First-principles data

At the rSCAN level, Al4AsP3 (Pm-3m) (remark: doubtful) shows a N(E) within ~0.4 eV of E_F of 0.321 states/eV per atom. At the GGA-PBEsol level, the point defect v_V^× in VRh7 (Fm-3m) (32-atom cell) shows a N(E) within ~0.4 eV of E_F of 1.071 states/eV per atom. At the HSE06 level, a neutral Ga vacancy (3-fold site) in Ba6Ga5N (R-3c) (24-atom cell) shows a N(E) within ~0.4 eV of E_F of 0.439 states/eV per atom. At the mBEEF level, the point defect Sb_Se (site 6 of 6) in TiMo2Se6 (P3m1) (1 in 24) shows a N(E) within ~0.4 eV of E_F of 0.321 states/eV per atom. At the BEEF-vdW level, a neutral Au-on-Ca antisite in CaYAu2Ga4 (Amm2) (32-atom cell) shows a N(E) within ~0.4 eV of E_F of 0.336 states/eV per atom. At the rVV10 level, a neutral Pt-on-Se antisite (site 2 of 3) in Pt5S5Se3Te2 (P3m1) (45-atom cell) shows a N(E) within ~0.4 eV of E_F of 0.316 states/eV per atom. According to GGA-PBEsol, the point defect V_N^× (site 1 of 2) in Zr4AlN3 (P63/mmc) (48-atom cell) has a N(E) within ~0.4 eV of E_F of 0.302 states/eV per atom. According to rVV10, the point defect Sb_W (site 1 of 3) in NbW3Se7Te (P3m1) (1 in 9) has a N(E) within ~0.4 eV of E_F of 0.366 states/eV per atom. At the rev-vdW-DF2 level, the point defect v_W^× (site 1 of 3) in VW3Se8 (Pmm2) (24-atom cell) shows a N(E) within ~0.4 eV of E_F of 0.382 states/eV per atom. According to HSE12s, the point defect Zr_Hf (3-fold site) in Hf5Co2Sb (Fmmm) (1 in 20) has a N(E) within ~0.4 eV of E_F of 0.738 states/eV per atom. According to TASK, the point defect V_Ni^× (next to 12 Ni) in NiAl (nickel monoaluminide) (P-3m1) (54-atom cell) has a N(E) within ~0.4 eV of E_F of 0.776 states/eV per atom, a near-E_F spin polarization of -49.26 %, a total magnetization of the cell of 11.5 Bohr magnetons and a largest on-site spin moment of 0.819 Bohr magnetons. At the GGA-PBEsol level, the point defect Zn_Pt in Pt2Al3 (P-3m1) (8.33% Zn) shows a N(E) within ~0.4 eV of E_F of 0.191 states/eV per atom. At the HSE06 level, Cu6BiSbSe8 (Amm2) shows a N(E) within ~0.4 eV of E_F of 0.382 states/eV per atom. According to r2SCAN+SOC, the point defect V_Ni^× (site 1 of 3) in NbNi7 (P-6m2) (24-atom cell) (remark: doubtful: the average over energy may be far from the value at the Fermi level itself, and can even change the other way) has a N(E) within ~0.4 eV of E_F of 1.353 states/eV per atom. According to GGA-PBEsol, Ti2Mn2Ir2AlGe (P-4m2) has a N(E) within ~0.4 eV of E_F of 0.784 states/eV per atom, a near-E_F spin polarization of -36.37 % and a largest on-site spin moment of 0.419 Bohr magnetons. According to TM, Sc4CuAu3Ga4 (Pm) has a N(E) within ~0.4 eV of E_F of 0.539 states/eV per atom. At the OFR2 level, TiTa2Fe3 (P4/mmm) shows a N(E) within ~0.4 eV of E_F of 0.701 states/eV per atom, a near-E_F spin polarization of 61.58 % and a largest on-site spin moment of 1.190 Bohr magnetons. According to r²SCAN, the point defect Sn_Sc^× in ScCoCuSn (F-43m) (32-atom cell) (remark: doubtful: the cells may differ in a second way, such as a distortion that only some of them made, so their differences needn't come from the stated change) has a N(E) within ~0.4 eV of E_F of 0.625 states/eV per atom. According to GGA-PBEsol, the point defect V_Ca^× (20-fold site) in Ca3PtZn8 (R-3m) (48-atom cell) has a N(E) within ~0.4 eV of E_F of 0.442 states/eV per atom. According to r2SCAN+SOC, the point defect V_Rh^× in ScRhGaAl4 (P4/mmm) (28-atom cell) has a N(E) within ~0.4 eV of E_F of 0.310 states/eV per atom. At the GAM level, Ca2PtAu (Amm2) shows a N(E) within ~0.4 eV of E_F of 0.406 states/eV per atom. At the r2SCAN-L level, Zn substituting for Al in Co3Al3Si4 (Im-3m) (1 in 12) shows a N(E) within ~0.4 eV of E_F of 0.296 states/eV per atom. At the r²SCAN level, a neutral Si-on-C antisite in GeSiC (P-3m1) (24-atom cell) shows a N(E) within ~0.4 eV of E_F of 0.084 states/eV per atom. According to HSE06, the point defect Pd_Fe^× in FePd7 (Fm-3m) (32-atom cell) has a N(E) within ~0.4 eV of E_F of 0.541 states/eV per atom, a near-E_F spin polarization of -71.04 %, a total magnetization of the cell of 22.4 Bohr magnetons and a largest on-site spin moment of 3.862 Bohr magnetons.